{"compound": "Zn3MoN4", "space_group": "P-43m", "method": "DFT-HSE06", "net moment [μB per atom]": 0.00}